r2SCAN+rVV10 run on beryllium aluminum boride (BeAlB) (No. 216) finished: density = 2.57 g/cm³, energy above competing phases = -31 meV/atom, cohesive energy = 4.73 eV/atom, states at Fermi level = 0.02 per eV per atom
DFT-LDA run on Ir2Si (Fm-3m) finished: density = 15.91 g/cm³, energy above competing phases = 70 meV/atom, states at Fermi level = 0.80 per eV per atom; vs measured: Ir2Si (Pnma): density = 17.066 g/cm³ (X-ray)
r²SCAN run on Hf2GeN4 (No. 227) finished: density = 9.48 g/cm³, energy above competing phases = 123 meV/atom, cohesive energy = 6.29 eV/atom, states at Fermi level = 0.08 per eV per atom
r2SCAN+rVV10 run on sodium indium phosphide (NaInP2) (No. 113) finished: density = 3.19 g/cm³, energy above competing phases = 48 meV/atom, cohesive energy = 3.10 eV/atom